Ag replacing Hf in m-HfO2 (net magnetization 0 μB (q = -1), 1 μB (q = -2)) was studied in DD-r2SCAN (remark: such values missed their lab check), where its vertical luminescence energy for conduction-band electron capture, initial defect charge -1 equals 2.89 eV and its vertical electron photoionization energy of the defect in charge state -2 equals 5.38 eV.